copper (Cu) [Fm-3m], (111) cleavage through a layer of substitutional Ag on Cu sites, Ag coverage of the plane 18.09 atoms nm⁻² or 1 per primitive 1×1 cell, no net cell charge, cleavage through a 2.06 Å interlayer gap by RPBE on rescaled r2SCAN geometries (remark: the same calculation in r2SCAN missed its lab check) => change in relaxed ideal work of fracture per Ag atom (energy at the new surface minus that in the bulk, negative if embrittling) -0.30 eV, change in relaxed work of separation ΔW_sep/W_sep,0 relative to the pure crystal -37.0 %